According to optB88-vdW, tetragonal Ni3Pt2 (I4/mmm) (remark: doubtful: it includes the strain energy of another functional's geometry) has a formation energy of 0.00 eV per atom.
At the MACE-MPA-0 (machine-learned potential) level, Hf2ZrTiSi8 (C222) shows a formation energy of -0.49 eV per atom.
At the PET-MAD-S 1.6 (machine-learned potential) level, monoclinic TaCsSBr4 (C2) shows a formation energy of -1.51 eV per atom.
At the r2SCAN level, orthorhombic CuY2Te (Cmcm) shows a formation energy of -0.89 eV per atom.
At the SevenNet-0 (machine-learned potential) level, hexagonal GaInZnMg6 (P-62c) shows a formation energy of -0.09 eV per atom.
According to PET-MAD-S 1.6 (machine-learned potential), orthorhombic Mo2Ti2CN (Imm2) has a formation energy of -0.74 eV per atom.
At the PET-OMat-S (machine-learned potential) level, NiSbS (P213) shows a formation energy of -0.31 eV per atom.
At the mBEEF level, a 2D slab of monoclinic PbGe2Br6 (C2/m) (1 layer thick) (remark: doubtful: it includes the strain energy of another functional's geometry) shows a formation energy of -0.74 eV per atom.